Calculated properties

harmonic transition-state theory on r²SCAN+rVV10//rev-vdW-DF2 run on reaction star-C4* → CCC* + C* on Si-terminated C54-TiSi2(111), star-C4: three bare carbon atoms around a fourth (remark: the same calculation in rev-vdW-DF2 missed its lab check on barriers; the surface itself rearranges) finished: base-10 logarithm of the forward reaction rate constant in s⁻¹ at 200 °C = 1.5, base-10 logarithm of the forward reaction rate constant in s⁻¹ at 300 °C = 3.6, base-10 logarithm of the forward reaction rate constant in s⁻¹ at 400 °C = 5.1, log10 of the site-normalized backward rate constant in s⁻¹ at unit coverages, 300 °C = 3.9
DFT-PBEsol run on wurtzite Al0.83Sc0.17N with Ga on 50% of the cation sites, stress-free, one quasi-random Ga24Al16Sc8N48 cell, lowest unconstrained path found for polarization reversal in 48 formula units (remark: not checked against measurements) finished: polarization switching barrier = 88.6 meV per formula unit